Computed values

Compound  Space group  System  Method  Remark  Result
beta-Ga2O3  -  O-site vacancy complexed with an O-site vacancy, 3-fold Ga-coordinated O site (mean distance 1.91 Å) and 3-fold Ga-coordinated O site (mean distance 1.87 Å), total magnetic moment 1 μB for q = +3 and 0 μB for q = +2, metastable configuration for q = +3  DFT-HSE06  one charge is never the lowest (negative U); the pair isn't bound at some charges  transition level above valence band (+3/+2) 0.81 eV; transition level below conduction band (+3/+2) 3.40 eV
trigonal Te  No. 152  P interstitial defect  DFT-HSE06  an unsure finite-size correction; a lower state may be missing; spin-orbit coupling matters here, and is left out; a charge may not be stable; this method missed its lab check  transition level above valence band (+1/0) 0.35 eV; transition level below conduction band (+1/0) 0.38 eV; transition level above valence band (0/-1) 0.35 eV; transition level below conduction band (0/-1) 0.38 eV
Sn_W+V_S defect complex in free-standing 2H-WS2 single layer  -  -  DFT-HSE06  a charge is only barely stable; such values missed their lab check  transition level above valence band (-1/-2) 2.28 eV; transition level below conduction band (-1/-2) 0.08 eV; transition level relative to the vacuum level (-1/-2) -3.83 eV
c-Si  -  substitutional Pt atom complexed with a Na interstitial defect, M_tot = 1 μ_B at q = 0, M_tot = 0 μ_B at q = -1  DFT-HSE06  the spin is unsure  transition level above valence band (0/-1) 0.88 eV; transition level below conduction band (0/-1) 0.26 eV
nitrogen incorporated in place of oxygen in an amorphous In-Zn-O network (In-to-Zn ratio of 1 to 1)  -  oxygen site, original nearest neighbors: Zn 1.96 Å, In 2.02 Å, In 2.14 Å  DFT-r2SCAN  a learned potential made the glass; not checked against measurements, and a related check on crystals missed; one site in one model  transition level above valence band (+1/-1) 0.83 eV
monoclinic HfO2  -  N interstitial defect, M_tot = 0 μ_B at q = +1, M_tot = 1 μ_B at q = 0, metastable state at q = 0  HISS  depends on the cell's size; this method missed its lab check  transition level above valence band (+1/0) 6.32 eV; transition level below conduction band (+1/0) 0.25 eV
β-Si3N4  P63/m  Na on Si's site  r2SCAN with HSE06 band edges  an unsure finite-size correction; the host's gap may be too narrow  transition level above valence band (-2/-3) 2.61 eV; transition level below conduction band (-2/-3) 3.16 eV
InSb-I  -  Zr dopant on an In site  HSE06 + a hydrogenic model with r2SCAN's band mass  an unsure finite-size correction; spin-orbit coupling matters here, and is left out; less sure for a partly filled d or f shell; this method missed its lab check  transition level above valence band (+1/0) 0.36 eV; transition level below conduction band (+1/0) 0.00 eV